Simulation summary

According to PBEsol on HSE06 geometries, the calcium–silicon complex (Ca_{Y}–Si_{Y}) in cubic Y2O3 (Ia-3) (charge -1, spin 1/2, on the Y site with 6 O at a mean 2.28 Å and the Y site with 6 O at a mean 2.28 Å, about C1 symmetry, nucleus: Si with 4 O at 1.66 to 1.70 Å, part of the defect, 3.75 Å from the atom with the most spin) (remark: this charge is never the stable one) has a spin density integrated over the atom's Voronoi cell of 0.005 electrons.

According to HISS, a normal As–As bond plus 2 extra H atoms near the interface of Al2O3 with As-terminated GaAs(001) (1.0 Å into the GaAs from interface 1, the upper As-terminated (001) face of GaAs against Al2O3) (remark: one site in one model; not checked against measurements) has a binding energy against dissociation into 2 free H atoms (positive = bound), with charge 0 conserved of 4.49 eV, a dissociation energy into 2 free H atoms, Fermi level at the VBM of GaAs of 4.49 eV, a binding energy w.r.t. 2 gas-phase H atoms (positive when bound), mid-gap Fermi level of GaAs of 4.49 eV and an E_b relative to 2 isolated H atoms (E_b > 0 if bound), E_F at the conduction band minimum of GaAs of 4.49 eV.